{"formula": "LaF3(0001)", "case": "reaction La(CF3COO)* + F* + CF3COOH(g) → La(CF3COO)2* + HF(g) at a top La atom (originally bonded to 9 F), 1.33 nm² cell", "xc": "rev-vdW-DF2//r²SCAN+rVV10", "remark": "not checked against measurements", "ligand-uptake reaction energy [eV]": -0.27}
{"formula": "clean CaO(100)", "case": "reaction CaCl2(NH3)* + NH3(g) → CaCl2(NH3)2* at a top Ca atom (originally bonded to 5 O), simulation cell with a 1.37 nm² cross-section parallel to the surface", "xc": "rev-vdW-DF2//r²SCAN+rVV10", "remark": "not checked against measurements; a state may be metastable", "ligand-uptake reaction energy [eV]": -0.45}